Computed values

According to r2SCAN+rVV10, a neutral vacant Se site (Va_Se) (next to 1 Mo and 2 Ta) in Mo2 Re1 Se8 Ta1 (Pmm2) (relative to the pure elements, supercell of 24 atoms) has a defect formation enthalpy ΔHf of 3.0 eV.
According to PBEsol, a substitutional N impurity at the O site (N_O) in ordered Mg0.75Zn0.25O (P-43m) (substituted fraction x = 1/16) has a substitution energy of 5.7 eV.
According to PBEsol, Ag5 Cu1 (P4/mmm) (remark: without LO-TO splitting) has a highest optical phonon frequency at Γ of 200 cm^-1.
According to HSE06, neutral interstitial S (S_i) in Al1 Rb1 S2 (C2) (relative to the pure elements, supercell of 32 atoms) (remark: doubtful: it includes the strain energy of another functional's geometry) has a defect formation enthalpy ΔHf of 0.2 eV.
At the HSE06 level, Al4 Ge2 Rh1 Y2 (I4/mmm) shows a calculated energy band gap of 0.0 eV.
At the HSEsol level, D019 Co3Pt (0001) (6.1 Å thick film) shows a net magnetic moment μ of 1.7 μ_B/atom.
According to PET-MAD-S 1.6 (machine-learned potential), Cu1 Ge2 Mg3 Y3 (P-62m) has a lowest Γ-point phonon frequency excluding acoustic modes (imaginary reported as negative) of 123.6 cm^-1.
At the BEEF-vdW level, Ca3 Pd2 (R-3) shows an electronic density of states near the Fermi level (within about 0.4 eV) of 0.442 states/eV per atom.
According to r2SCAN-L, CuGeAsTe (R3m) has an electronic density of states near the Fermi level (within about 0.4 eV) of 0.293 states/eV per atom.
At the HSE06 level, a substitutional Ti impurity at the Ta site (Ti_Ta) in ordered Ta0.5Nb0.5W (P4/mmm) (substituted fraction x = 1/8) shows a substitution energy of 0.6 eV.
According to MACE-MPA-0+D3(BJ) (machine-learned potential), a substitutional Pb impurity at the Al site (Pb_Al) in Al1 Co1 Mn2 (F-43m) (substituted fraction x = 1/8) has a substitution energy of 3.0 eV.
According to SevenNet-0 (machine-learned potential), a neutral Al-on-Pd antisite in BaSrPdAl (R3m) (28-atom cell, from the pure elements) has a defect formation enthalpy ΔHf of 1.0 eV.
At the HSE06 level, F6 Li2 Sn1 (001) (P42/mnm) (18.4 Å thick film) shows a calculated minimum direct band gap of 7.745 eV.
At the r2SCAN level, a neutral interstitial Li atom (Li_i) in Bi2 Hf1 O6 Sr1 (R3) (supercell size: 30 atoms) shows a total spin magnetic moment of the cell of 1.001 Bohr magnetons and a maximum local spin moment of 0.389 Bohr magnetons.
At the vdW-DF-cx level, In5 Rh1 (Pmma) shows an electronic density of states near the Fermi level (within about 0.4 eV) of 0.368 states/eV per atom.
At the r2SCAN+SOC level, a neutral In-on-Ca antisite (In_Ca) in Ca2 Ga4 In1 Pt3 (P-4m2) (relative to the pure elements, supercell of 30 atoms) (remark: doubtful: it includes the strain energy of another functional's geometry) shows a defect formation enthalpy ΔHf of 2.6 eV.
According to optB86b-vdW, Ni1 Ru3 (11-20) (P-6m2) (5.3 Å thick film) has a work function of 4.7 eV.
At the HSE06 level, Bi1 Co1 Cu1 Sn1 (11-20) (P3m1) (8.1 Å thick film) shows an electronic density of states near the Fermi level (within about 0.2 eV) of 0.533 states/eV per atom.
According to HSE06, Ca1 Mg6 Zn6 (10-11) (P6/mmm) (12.6 Å thick film) has a work function of 3.8 eV.
At the DSH level, V substituting for Zn (site 2 of 2) in Cd2ZnTe3 (P1) (1 in 4) shows a calculated largest gap near EF of 1.537 eV, a calculated energy gap between occupied and unoccupied states of 1.537 eV, a total spin magnetic moment of the cell of 3 Bohr magnetons and a maximum local spin moment of 2.685 Bohr magnetons.
According to r2SCAN, B3 Ta1 V1 (001) (Cmcm) (6.1 Å thick film) has a γ_surf of 3.3 J/m2.
At the LDA level, a substitutional Ni impurity at the Co site (Ni_Co) (site 7 of 7) in Co7 Cu3 (P3m1) (dopant: Ni, 14.3%) shows an electronic density of states near the Fermi level (within about 0.4 eV) of 0.923 states/eV per atom, a degree of spin polarisation around EF of -50.81 %, a total spin magnetic moment of the cell of 9.868 Bohr magnetons and a maximum local spin moment of 1.591 Bohr magnetons.
At the r2SCAN+rVV10 level, Ir1 Ni3 (110) (P4/mmm) (7.3 Å thick film) shows an electronic density of states near the Fermi level (within about 0.2 eV) of 1.147 states/eV per atom, a degree of spin polarisation around EF of -54.65 % and a maximum local spin moment of 1.069 Bohr magnetons.
At the PBEsol level, the (100) surface of CoPdNi2 (I-4m2) (3.6 Å film) shows a γ_surf of 2.3 J/m2.
At the r2SCAN+D3(BJ)-ATM level, a neutral Zr-on-Cu antisite (Zr_Cu) in Cu1 P1 Zr2 (Amm2) (relative to the pure elements, supercell of 28 atoms) shows a defect formation enthalpy ΔHf of 2.2 eV.
At the PBEsol level, a substitutional Au impurity at the Ni site (Au_Ni) in Hf4 Ni1 Si1 (I422) (substituted fraction x = 1/4) (remark: doubtful: the average over energy may be far from the value at the Fermi level itself, and can even change the other way) shows an electronic density of states near the Fermi level (within about 0.4 eV) of 1.051 states/eV per atom.
According to PBEsol, Cd1 S3 Se1 Zn3 (010) (Cm) (7.8 Å thick film) has an electron affinity χ of 3.8 eV.
At the HSE06 level, a neutral Sc vacancy in ScF3 (R-3c) (32-atom cell) shows a calculated largest gap near EF of 3.884 eV, a calculated energy gap between occupied and unoccupied states of 3.339 eV, a total spin magnetic moment of the cell of 3 Bohr magnetons and a maximum local spin moment of 0.886 Bohr magnetons.
At the PBEsol level, a substitutional Al impurity at the Sn site (Al_Sn) in Hf5 Sb2 Sn1 (C2/c) (substituted fraction x = 1/4) shows an electronic density of states near the Fermi level (within about 0.4 eV) of 0.680 states/eV per atom.
According to r2SCAN, a neutral interstitial H atom (H_i) in Ca4 Sn2 Zn1 (R-3m) (relative to the pure elements, supercell of 28 atoms) has a defect formation enthalpy ΔHf of 0.4 eV.
At the r2SCAN level, Al3 As2 Ga2 P1 Sb2 (C2) shows a directional harmonic mean hole mass ⟨1/mh*⟩⁻¹ of 0.210 m₀ and a Ga2Al3PAs4–Ga2Al3PSb4 mixing energy (Imm2 endmembers as reference) of 13.30 meV/atom.
According to SOGGA, F6 Hf1 V1 (Fm-3m) has a maximum local spin moment of 2.631 Bohr magnetons.